We ran PBEsol on r2SCAN+rVV10 geometries on free-standing HfO2(111) (rhombohedral R3 parent phase, thickness of 8 cation layers) (indexed with a = 5.1 Å, b = 5.1 Å, c = 5.1 Å, no adsorbates, positive and negative faces defined by the polarization of the unrelaxed slab) (remark: not checked against measurements; the film left that phase as it relaxed, and what it became depends on the search) and found that its slab energy in excess of the bulk crystal divided by the total area of both surfaces is 0.816 J m-2, its relative energy with the bulk monoclinic (P21/c) phase set to zero is 332.6 meV per cation and its E_vac(P+ face) − E_vac(P− face) is -3.36 eV.

We ran rev-vdW-DF2 on a (10-12) slab of TaSi2 (#181) (outer planes as cut: Ta/Ta/Si/Si at depths of 0.0/0.4/0.5/0.8 Å) (remark: not checked against measurements; the surface reconstructs far from this termination) and found that its surface energy σ (at mid-range chemical potentials) is 2.9 J m-2, its surface energy σ (Si-poor limit) is 2.9 J m-2 and its surface energy σ (Si-rich limit) is 3.0 J m-2.

When an In atom (bonded to 6 O at 2.09 to 2.28 Å) in a-InGaZnO (In:Ga:Zn = 4:2:3) (melt-quench model no. 5, without defects) is calculated with r2SCAN meta-GGA (remark: such values missed their lab check, which had only other elements; a learned potential made the glass), the quadrupole coupling constant C_Q of ¹¹⁵In is 171 MHz and the quadrupolar asymmetry is 0.33.

When wurtzite-type AlN with indium substituted on 4.17% of the cation sites (single-domain, fully relaxed Al46In2N48 supercell, one special quasi-random structure) is calculated with DFT-LDA (remark: not checked against measurements), the piezoelectric coefficient e33 is 1.59 C/m², the piezoelectric coefficient e31 is -0.66 C/m², the piezoelectric coefficient e15 is -0.37 C/m² and the e31,f is -1.14 C/m².

We ran PBEsol ΔSCF on r2SCAN geometries on an O atom (bonded to 4 Ti at 2.00 to 2.31 Å; 0.3 Å from the defect's centre; 0.3 Å into the electrode from the electrode's outer plane) at an N vacancy (in the electrode's outer plane) in a stack of m-phase HfO2(010) film between TiN(001) contacts with 7.5 added oxygen atoms per square nanometer (remark: atoms' shifts narrowly missed their lab check; one small model of the interface; includes a wider rearrangement of the stack; atoms move off their sites) and found that its O 1s core-level shift relative to the same atom in the defect-free structure is 0.00 eV, its O 1s chemical shift due to initial-state effects, relative to the same atom in the defect-free system is 0.45 eV and its contribution of final-state screening to the oxygen 1s XPS shift compared with the same atom without the defect is -0.45 eV.

We ran RPBE//rev-vdW-DF2 on the reaction CH3CH(CH3)NCHCNC(CH2)CH3* → CH3CH(CH2)NCHCNC(CH2)CH3* + H* on Ni-terminated δ-Ni2Si(100) (axes b < a < c) and found that its Ea from the adsorbed reactant is 1.42 eV.

We ran transition-state theory on r2SCAN+rVV10 on PCl3 adsorbed on OH-terminated amorphous Al2O3 (7.2 OH nm⁻²) (in-plane cell area 1.11 nm²) (remark: not checked against measurements; includes a surface proton's move; one patch of a glass that a learned potential made; the slab has a lower form) and found that its Arrhenius parameter Ea of molecular desorption at 250 °C is 0.66 eV, its log10(A_des / s⁻¹) for molecular desorption at 250 °C is 16.9, its common logarithm of k_des in s⁻¹ for the molecularly adsorbed species leaving intact at 150 °C is 9.0, its common logarithm of k_des in s⁻¹ for the molecularly adsorbed species leaving intact at 250 °C is 10.5, its common logarithm of k_des in s⁻¹ for the molecularly adsorbed species leaving intact at 350 °C is 11.5 and its common logarithm of k_des in s⁻¹ for the molecularly adsorbed species leaving intact at 450 °C is 12.2.

We ran RPBE on rescaled r2SCAN geometries on a freestanding 0.99 nm (110) film of CuAl2 (#140) (9-layer slab, Al-terminated on both sides, outermost Al–Al interlayer spacing 1.35 Å before relaxation, transport along [1-1-1] at 300 K) (remark: not checked against measurements) and found that its width-normalised ballistic conductance for a chemical potential shift of -0.2 eV is 13.2 G₀/nm, its width-normalised ballistic conductance for a chemical potential shift of -0.1 eV is 12.4 G₀/nm, its width-normalised ballistic conductance for a chemical potential shift of +0.1 eV is 12.7 G₀/nm and its width-normalised ballistic conductance for a chemical potential shift of +0.2 eV is 10.8 G₀/nm.

We ran r2SCAN+rVV10 on the reaction Et2S → C2H5S* + C2H5* (Et2S = diethyl sulfide) on Cu(111) (clean surface) (in-plane cell area 0.88 nm²) (remark: a structure isn't fully relaxed) and found that its q_Bader of the reacting Cu atom at the transition state is 0.19 e, its q_Bader of the reacting S atom at the transition state is -0.37 e and its q_Bader of the reacting C atom at the transition state is -0.12 e.

When gaseous MoH(O)(SiH3O)Br2 is calculated with ωB97X-D3(BJ), the permanent electric dipole moment (μ) is 2.29 D.

We ran ωB97M-V//ωB97X-D3(BJ) on the gas-phase dissociative ionization e⁻ + IrMe(CO) → Ir(CO) + CH3⁺ + 2 e⁻ (remark: not checked against measurements) and found that its thermochemical threshold Eth(0 K) is 11.98 eV.

When a C atom (bonded to 3 H and Ga; one of 3 alike) of intact adsorbed GaMe3 on a-Si3N4 with 4.3 NH2/nm² and 4.3 NH/nm² (adsorbate coverage of 0.86 per nm²) is calculated with HSE06 ΔSCF on r2SCAN+rVV10 geometries (remark: its lab check passed, but had no case like this; one small patch, and a learned potential made the glass; the surface is metastable, as it has a lower form), the C 1s XPS peak position on a binding-energy scale zeroed at the adsorbate-free surface's vacuum level and calibrated with one measured line is 287.30 eV.

We ran HSE06 hybrid DFT on a Mo(i) center in diamond cubic Si (spin state with total moment 1 μB for defect charge +1 and 0 μB for defect charge 0) (remark: such energies were too low in their lab check) and found that its vertical luminescence energy for conduction-band electron capture, initial defect charge +1 is 0.76 eV, its vertical photoionization energy for electron emission from charge state 0 is 0.92 eV, its vertical emission energy for radiative hole capture at charge state 0 is 0.22 eV and its vertical excitation energy from the VBM to the defect level, initial charge state +1 is 0.38 eV.

When Li2CuSn (#216) (structure optimized with r2SCAN) is calculated with HSE06 hybrid DFT, the ⟨vF⟩ is 11.9 ×10⁵ m/s.

When the gas-phase dissociative ionization e⁻ + InMe2(SiMe3) → InMe2⁺ + SiMe3 + 2 e⁻ is calculated with r2SCAN-D4//ωB97X-D3(BJ) (remark: not checked against measurements), the thermochemical threshold Eth(0 K) is 8.30 eV.

We ran optB86b-vdW on r2SCAN geometries on Ag migration by the vacancy mechanism in Ti5Si3 (P63/mcm) (on Ti's site, paired with a vacancy of Ti) (remark: the same calculation in r2SCAN missed its lab check) and found that its Ea for diffusion at constant cv is 2.47 eV.